PBE0-D3(BJ)//ωB97X-D3(BJ) gives dissociative ionization of gaseous MoOS into MoS + O⁺ + 2 e⁻ by electron impact (remark: not checked against measurements) a thermochemical threshold at 0 K of 19.87 eV.

ωB97M-V//ωB97X-D3(BJ) gives the dissociative (e,2e) reaction of gas-phase LaF yielding La⁺ and atomic F (remark: not checked against measurements; spin-contaminated; an atom's spin-orbit lowering may be too small) a thermochemical threshold at 0 K of 12.16 eV.

B2GP-PLYP-D3(BJ)//ωB97X-D3(BJ) predicts that the gas-phase dissociative ionization e⁻ + As(iPr)Cl2 → As(iPr)Cl + Cl⁺ + 2 e⁻ (remark: not checked against measurements) has a thermochemical threshold at 0 K of 16.17 eV.

B2GP-PLYP-D3(BJ)//ωB97X-D3(BJ) gives the gas-phase ion-pair formation e⁻ + BCl2(NCO) → BCl2⁺ + NCO⁻ + e⁻ (remark: not checked against measurements) a thermochemical threshold at 0 K of 9.46 eV.

PBE0-D3(BJ)//ωB97X-D3(BJ) gives the gas-phase dissociative electron attachment e⁻ + SiBr(OMe) → Si(OMe) + Br⁻ (remark: not checked against measurements) a thermochemical threshold at 0 K of 0.68 eV.

CCSD(T)//ωB97X-D3(BJ) gives the gas-phase dissociative ionization e⁻ + InH2(SMe) → InH(SMe) + H⁺ + 2 e⁻ (remark: not checked against measurements) a thermochemical threshold at 0 K of 16.59 eV.

PBE0-D3(BJ)//ωB97X-D3(BJ) gives dissociative electron capture by MoO yielding Mo⁻ + O in the gas phase (remark: not checked against measurements) a thermochemical threshold at 0 K of 4.70 eV.

PBE0-D3(BJ)//ωB97X-D3(BJ) predicts that gas-phase negative ion formation via e⁻ + TiCl4(CO) → TiCl3(CO) + Cl⁻ (remark: not checked against measurements) has a thermochemical threshold at 0 K of -0.27 eV.

ωB97M-V//ωB97X-D3(BJ) predicts that the gas-phase dissociative ionization e⁻ + SnH2(NMe2) → SnH2⁺ (as loosely held pieces) + NMe2 + 2 e⁻ (remark: not checked against measurements) has a thermochemical threshold at 0 K of 9.27 eV.

r2SCAN-D4//ωB97X-D3(BJ) predicts that the gas-phase ion-pair formation e⁻ + IrCp(C2H4)2 → IrCp(C2H4)⁻ + C2H4⁺ + e⁻ (remark: not checked against measurements) has a thermochemical threshold at 0 K of 11.45 eV.

PBE0-D3(BJ)//ωB97X-D3(BJ) predicts that the gas-phase dissociative ionization e⁻ + MoCp(CO)2(NO) → MoCp(CO)2 + NO⁺ + 2 e⁻ (remark: not checked against measurements) has a thermochemical threshold at 0 K of 13.02 eV.

ωB97M-V//ωB97X-D3(BJ) predicts that the gas-phase dissociative ionization e⁻ + IrCp(PMe3) → IrCp⁺ + PMe3 + 2 e⁻ (remark: not checked against measurements) has a thermochemical threshold at 0 K of 9.25 eV.